Simulation summary

compound	space group	system	functional	remark	energy of substitution [eV]
MnBiNbO5	#1	cadmium-for-bismuth substitution (Cd_Bi), on 1 of 4 sublattice sites	PBEsol	doubtful: two programs disagree under PBEsol	0.31
Zr4PtCu	P4/mmm	Au substituting for Pt, 1 in 4	r²SCAN+rVV10	-	1.03
BaHBr2	#10	strontium-for-barium substitution (Sr_Ba) (10-fold site), on 1 of 8 sublattice sites	PBEsol	-	0.40
D022 VAl3	I4/mmm	Sc substituting for V, 1 in 9	LDA	-	0.03
Hf2PtS6	#164	arsenic-for-sulfur substitution (As_S) (site 3 of 3), on 1 of 24 sublattice sites	r²SCAN+D3(BJ)	-	3.08
ZrPd2Cu	#59	tantalum-for-zirconium substitution (Ta_Zr), on 1 of 8 sublattice sites	r2SCAN	-	1.17
Ta2Si	#140	manganese-for-silicon substitution (Mn_Si), on 1 of 8 sublattice sites	PBEsol	-	1.03
Ti5Ge3	#162	indium-for-germanium substitution (In_Ge), on 1 of 18 sublattice sites	LDA	doubtful: it includes the strain energy of another functional's geometry	2.03
Co2AlSi2	#164	cadmium-for-aluminum substitution (Cd_Al), on 1 of 9 sublattice sites	optB88-vdW	doubtful: it includes the strain energy of another functional's geometry	2.46
BaHf4S8	#166	nitrogen-for-sulfur substitution (N_S) (site 2 of 2), on 1 of 16 sublattice sites	HSE06	doubtful: it includes the strain energy of another functional's geometry	0.19
PdSe2	Pa-3	Ti substituting for Pd, 1 in 8	SevenNet-0 (machine-learned potential)	-	-2.08
β-MgMoO4	-	nickel-for-molybdenum substitution (Ni_Mo) (site 2 of 2), on 1 of 4 sublattice sites	HSE06	-	9.88